Simulation summary

At the r2SCAN+rVV10 with independent particles and r2SCAN+rVV10's gap, at 2000 nm level, CoAgS2 [No. 166] (gap: own, wavelength: 2000, thickness: 500) shows a refractive index at 2000 nm of 3.79 and a birefringence at 2000 nm of 0.044.